Computed values

formula  space group  system  method  remark  result
trigonal BeZn₅Se₂Te₄  P3m1  -  evGW0@r2SCAN  -  calculated Eg 2.13 eV
trigonal BaMgAg₂As₂O₈  P3̄  at the lattice parameters of BaMgAg₂V₂O₈  LAK  doubtful  reciprocal of the direction-averaged inverse hole effective mass 2.063 m_0
rhombohedral B₅NAs₂Sb₂  R3m  -  MS1  -  average DOS within approximately ±0.2 eV of the Fermi level 0.053 states/eV per atom
SnGe3S4  Pmmm  -  HSE06  doubtful: it includes the strain energy of another functional's geometry  formation energy -0.14 eV atom⁻¹
Rh4BiP3S4  P1  P1 order with 42% unlike pairs  HSE06  -  calculated Eg 1.60 eV
orthorhombic Cd₃MgS₂Te₂  Pmm2  under biaxial strain of +0.8% in the (100) plane  r2SCAN  -  a 4.437 Å; lattice parameter b 4.382 Å; unit-cell parameter c 12.19 Å; crystal density 4.770 g/cc; nearest-neighbor distance averaged over all atoms 2.647 Å; minimum first-shell coordination distance d_min of Mg 2.511 Å
tetragonal Rb₂ZnGeSe₄  P4/nbm  -  PBEsol  -  calculated Eg 1.21 eV
monoclinic Ba₂MnP₂O₈  C2/m  under biaxial strain of -0.8% in the (001) plane  HSE06  -  largest local spin magnetic moment μ_spin 4.341 Bohr magnetons; strain-induced change in total energy 0.978 meV/atom; mean biaxial stress (tension positive) -1.203 GPa
monoclinic C₄H₄N₆Te₅  P2₁/c  -  HSE06+D3  -  CBM effective mass 2.84 m_0
monoclinic CaFeOTe  P2₁/m  under biaxial strain of +2% in the (001) plane  SCAN  -  largest local spin magnetic moment μ_spin 3.409 Bohr magnetons
V4Mn5O12  C2/c  -  PBEsol  -  average DOS within approximately ±0.4 eV of the Fermi level 0.646 states/eV per atom; spin polarization ratio near the Fermi energy 59.99 %; largest local spin magnetic moment μ_spin 3.737 Bohr magnetons
cubic SrCaZrVO₆  F4̄3m  -  HSE06  -  total magnetic moment per atom 0.10 Bohr magnetons per atom